ωB97M-V//ωB97X-D3(BJ) predicts that the gas-phase dissociation IrO3⁺ → IrO2⁺ + O (remark: not checked against measurements; the double hybrid and the other functionals disagree; unsure, as CCSD(T) disagrees) has a 0 K dissociation energy of 4.06 eV.